Computed values

We ran r2SCAN+rVV10 on KNaTe2 (Pmma) and found that its bulk modulus is 17 GPa. We ran DFT (r2SCAN) on Ti4MoAl3 (I4/mmm) and found that its formation energy is -0.38 eV/atom.